Calculated properties

With r²SCAN+rVV10, we obtain for the reaction CH3* → CH2* + H* (decomposition of an adsorbed fragment; the group's H moves to a surface C atom that is two bonds from its site) at two neighbouring top atoms (C-CH3 and bare C) on 4H-polytype SiC(000-1) otherwise covered by H (0.98 nm² cell) (remark: not checked against measurements) a Δ<sub>r</sub>E of -0.18 eV.

With transition-state theory on r²SCAN+rVV10, we obtain for the reaction MoCl5 → MoCl4* + Cl* at a full inhibitor layer of butylphosphonic acid (bound by BuPO3H2 → PC4H10O3* + ½ H2; 5.9 per nm²), less one molecule per cell, on bare Mo(110) (1.54 nm² cell, gas at 10 Pa) (remark: not checked against measurements; an unconfirmed saddle; each molecule is taken to wait as the bound ion; the adsorbed precursor is ionized, so this holds only at about one per cell; the inhibitors move aside, over an unknown barrier; the reference layer relaxed to a lower form; with estimated vibrations) an Arrhenius E<sub>a</sub> of the reaction from the adsorbed state at 400 °C of 1.42 eV, a log10(A / s⁻¹) for the reaction from the adsorbed state at 400 °C of 12.0, a log10(k/s⁻¹) from the adsorbed state at 400 °C of 1.3 and a log10(forward TOF / s⁻¹) at 400 °C, without the back reaction of 1.3.